Computed values

## OH-terminated amorphous Al2O3 (7.2 OH nm⁻²), reaction C2H5S* + H* → EtSH at a full inhibitor layer of ethanethiol (bound by EtSH + OH* → C2H5S* + H2O; 4.5 per nm²), supercell area of 1.11 nm²
r²SCAN+rVV10 results
remark: an unconfirmed saddle; one patch of a glass that a learned potential made; the slab has a lower form
d_TS(H–S) of the bond formed in the reaction: 1.41 angstrom
O–H separation at the saddle point for the bond that breaks: 1.81 angstrom
S–Al separation at the saddle point for the bond that breaks: 2.40 angstrom
lower bound on the imaginary frequency along the reaction coordinate at the transition state: 45 cm^-1